{"compound": "interstitial O near the Si₂N₂O/Si(001) interface", "system": "1.8 Å into the Si from interface 2, bonded to 2 Si at charge 0, bonded to 2 Si at charge -2", "method": "HSE06", "remark": "one site in one model; one charge is only metastable; this method missed its lab check", "trap energy E_T − E_V for the 0/-2 transition, with respect to the a-Si₂N₂O valence band [eV]": 3.97, "trap level (0/-2) below E_C of a-Si₂N₂O [eV]": 1.04}